First-principles data

At the rev-vdW-DF2 level, H_ad on the Al-terminated Al3Ta(110) slab already carrying 5.7 I adatoms per nm² (surface cell area 1.4 nm²) shows a shortest bond from adsorbate H to surface Ta of 1.83 Å and a shortest bond from adsorbate H to surface Al of 1.98 Å.